First-principles data

rutile TiO2 (P42/mnm), Co on Ti's site, net spin 1 μB at charge 0 and 2 μB at charge -1, in a metastable form at charge -1 by HISS (remark: the same atoms are lower as another defect; a lower electronic state was found; depends on the cell's size; such values missed their lab check) -> emission bandwidth at 0 K for electron capture by a center of charge 0 0.60 eV
β-gallium oxide (C2/m, no. 12), vacancy–sulfur complex (VO–SO), 3-fold Ga-coordinated O site (mean distance 1.91 Å) and 4-fold Ga-coordinated O site (mean distance 2.01 Å), total magnetic moment 1 μB for q = +3 and 0 μB for q = +2 by DD-r2SCAN (remark: one charge is never the lowest (negative U); the same atoms are lower as another defect; the pair isn't bound at some charges; such values missed their lab check) -> emission bandwidth at 0 K for electron capture by a center of charge +3 0.62 eV
sapphire (alumina), vacancy–carbon complex (VO–CO), net magnetization 0 μB (q = 0), 1 μB (q = -1) by HISS (remark: a lower electronic state was found; such values missed their lab check) -> emission bandwidth at 0 K for electron capture by a center of charge 0 0.73 eV, emission FWHM at 0 K for hole capture in charge state -1 0.70 eV
wurtzite aluminum nitride, vacancy–scandium complex (VAl–ScAl), M_tot = 2 μ_B at q = +1, M_tot = 3 μ_B at q = 0, metastable state at q = 0 by HSE06 (remark: the spin is unsure; may be a broken-symmetry spin state; the pair isn't bound at some charges; such values missed their lab check) -> emission bandwidth at 0 K for electron capture by a center of charge +1 0.42 eV
α-gallium nitride, vacancy–cadmium complex (VGa–CdGa), net magnetization 1 μB (q = +1), 0 μB (q = 0) by DD-r2SCAN (remark: the same atoms are lower as another defect; such values missed their lab check) -> emission bandwidth at 0 K for electron capture by a center of charge +1 0.43 eV
c-silicon, carbon–carbon complex (CSi–CSi), net magnetization 1 μB (q = -1), 0 μB (q = -2) by HSE06 (remark: the pair isn't bound at some charges; such values missed their lab check) -> emission FWHM at 0 K for hole capture in charge state -2 0.13 eV
ordered Hf0.5Zr0.5O2 (Pc, no. 7), gold on the hafnium site (AuHf), net magnetization 0 μB (q = -1), 1 μB (q = -2) by HSE06 (remark: such values missed their lab check) -> emission bandwidth at 0 K for electron capture by a center of charge -1 0.64 eV
cubic diamond (carbon), substitutional sodium impurity (NaC), M_tot = 2 μ_B at q = +1, M_tot = 3 μ_B at q = 0, metastable state at q = +1 by HISS (remark: may be a broken-symmetry spin state; such values missed their lab check) -> emission bandwidth at 0 K for electron capture by a center of charge +1 0.17 eV, emission FWHM at 0 K for hole capture in charge state 0 0.18 eV
periclase (magnesium oxide), technetium on the magnesium site (TcMg), net magnetization 3 μB (q = +2), 2 μB (q = +1) by HSE06 (remark: such values missed their lab check) -> emission FWHM at 0 K for hole capture in charge state +1 0.72 eV
A-type lanthanum oxide, carbon on the lanthanum site (CLa), M_tot = 3 μ_B at q = +4, M_tot = 2 μ_B at q = +3, metastable state at q = +3 by HISS (remark: it has rearranged away from the named sites; the same atoms are lower as another defect; the spin is unsure; such values missed their lab check) -> emission bandwidth at 0 K for electron capture by a center of charge +4 0.48 eV
C-type yttrium oxide, silicon on the yttrium site (SiY), 6-fold O-coordinated Y site, mean distance 2.28 Å, total magnetic moment 1 μB for q = 0 and 0 μB for q = -1, metastable configuration for q = -1 by HISS (remark: one charge is never the lowest (negative U); a lower electronic state was found; the host also self-traps holes; such values missed their lab check) -> emission FWHM at 0 K for hole capture in charge state -1 0.50 eV
baddeleyite-type hafnium oxide, vacancy–carbon complex (VO–CO), 4-fold Hf-coordinated O site (mean distance 2.20 Å) and 4-fold Hf-coordinated O site (mean distance 2.20 Å), total magnetic moment 1 μB for q = -1 and 0 μB for q = -2, metastable configuration for q = -1 by HSE06 (remark: the host also self-traps holes; such values missed their lab check) -> emission FWHM at 0 K for hole capture in charge state -2 0.47 eV
4H-silicon carbide, fluorine–silicon complex (F_i–Si_C), hexagonal C site, spin moment 1 μB in charge state 0 and 0 μB in charge state -1 by DD-r2SCAN (remark: one charge is never the lowest (negative U); such values missed their lab check) -> emission bandwidth at 0 K for electron capture by a center of charge 0 0.46 eV, emission FWHM at 0 K for hole capture in charge state -1 0.38 eV
zinc-blende boron arsenide, antisite arsenic on the boron sublattice (AsB), net magnetization 1 μB (q = +1), 0 μB (q = 0) by HSE06 (remark: such values missed their lab check) -> emission bandwidth at 0 K for electron capture by a center of charge +1 0.10 eV, emission FWHM at 0 K for hole capture in charge state 0 0.10 eV
monoclinic zirconia (P21/c, no. 14), carbon on the oxygen site (CO), 4-fold Zr-coordinated O site, mean distance 2.21 Å, total magnetic moment 1 μB for q = +1 and 0 μB for q = 0, metastable configuration for q = +1 by DD-r2SCAN (remark: one charge is never the lowest (negative U); the host also self-traps holes; such values missed their lab check) -> emission FWHM at 0 K for hole capture in charge state 0 0.55 eV
Si2N2O (disilicon dinitride oxide) (Cmc21, no. 36), vanadium on the silicon site, net magnetization 2 μB (q = -1), 3 μB (q = -2) by DD-r2SCAN (remark: such values missed their lab check) -> emission FWHM at 0 K for hole capture in charge state -2 0.63 eV
alpha-calcium fluoride, lanthanum on the calcium site (LaCa), M_tot = 1 μ_B at q = 0, M_tot = 0 μ_B at q = -1, metastable state at q = 0 by HISS (remark: a lower electronic state was found; such values missed their lab check) -> emission FWHM at 0 K for hole capture in charge state -1 0.57 eV
β-silicon nitride, carbon–boron complex (CN–BSi), 3-fold Si-coordinated N site, mean distance 1.74 Å, total magnetic moment 1 μB for q = -1 and 0 μB for q = -2, metastable configuration for q = -1 by HSE06 (remark: the pair isn't bound at some charges; such values missed their lab check) -> emission bandwidth at 0 K for electron capture by a center of charge -1 0.60 eV, emission FWHM at 0 K for hole capture in charge state -2 0.63 eV
rutile SnO2 (P42/mnm), Ca on Sn's site, net spin 2 μB at charge 0 and 1 μB at charge -1 by DD-r2SCAN (remark: such values missed their lab check) -> emission bandwidth at 0 K for electron capture by a center of charge 0 0.54 eV
diamond-cubic Ge (Fd-3m), S on Ge's site next to a vacancy of Ge, net spin 1 μB at charge -1 and 0 μB at charge -2 by HISS (remark: such values missed their lab check) -> emission bandwidth at 0 K for electron capture by a center of charge -1 0.11 eV, emission FWHM at 0 K for hole capture in charge state -2 0.06 eV
wurtzite zinc oxide, vacancy–silver complex (VZn–AgZn), net magnetization 1 μB (q = -2), 0 μB (q = -3) by HISS (remark: the pair isn't bound at some charges; an unsure charge correction; such values missed their lab check) -> emission FWHM at 0 K for hole capture in charge state -3 0.37 eV
zinc-blende indium phosphide (F-43m, no. 216), molybdenum on the indium site (MoIn), net magnetization 2 μB (q = +1), 1 μB (q = 0) by HISS (remark: such values missed their lab check) -> emission bandwidth at 0 K for electron capture by a center of charge +1 0.12 eV, emission FWHM at 0 K for hole capture in charge state 0 0.12 eV
bixbyite indium oxide, vacancy–gallium complex (VIn–GaIn), 6-fold O-coordinated In site (mean distance 2.19 Å) and 6-fold O-coordinated In site (mean distance 2.19 Å), total magnetic moment 1 μB for q = 0 and 0 μB for q = -1 by HISS (remark: the host also self-traps holes; such values missed their lab check) -> emission FWHM at 0 K for hole capture in charge state -1 0.55 eV
zinc-blende ZnS, silver on the zinc site (AgZn), net magnetization 1 μB (q = 0), 0 μB (q = -1) by HSE06 (remark: such values missed their lab check) -> emission bandwidth at 0 K for electron capture by a center of charge 0 0.20 eV, emission FWHM at 0 K for hole capture in charge state -1 0.17 eV
cubic gallium arsenide, hydrogen–nitrogen complex (H_i–N_As), M_tot = 1 μ_B at q = 0, M_tot = 0 μ_B at q = -1, metastable state at q = -1 by r2SCAN (remark: one charge would lose its carrier to a band; such values missed their lab check) -> emission FWHM at 0 K for hole capture in charge state -1 0.17 eV
alpha-quartz silica (P3221, no. 154), technetium on the silicon site (TcSi), net magnetization 4 μB (q = -1), 3 μB (q = -2) by HSE06 (remark: such values missed their lab check) -> emission FWHM at 0 K for hole capture in charge state -2 0.57 eV
zinc-blende Si0.5Ge0.5, hydrogen–vacancy complex (H_i–V_Si), ordered alloy, total magnetic moment 2 μB for q = -1 and 1 μB for q = -2 by HISS (remark: the spin is unsure; such values missed their lab check) -> emission FWHM at 0 K for hole capture in charge state -2 0.13 eV
h-boron nitride (P63/mmc, no. 194), antisite nitrogen on the boron sublattice (NB), net magnetization 1 μB (q = +1), 0 μB (q = 0) by DD-r2SCAN (remark: such values missed their lab check) -> emission FWHM at 0 K for hole capture in charge state 0 0.68 eV
rhombohedral lanthanum aluminate (R-3c, no. 167), chromium on the aluminum site (CrAl), net magnetization 2 μB (q = +1), 3 μB (q = 0) by HISS (remark: such values missed their lab check) -> emission bandwidth at 0 K for electron capture by a center of charge +1 0.60 eV
2H-MoS2 (P63/mmc), Re on Mo's site, net spin 0 μB at charge +1 and 1 μB at charge 0 by HISS (remark: such values missed their lab check) -> emission FWHM at 0 K for hole capture in charge state 0 0.18 eV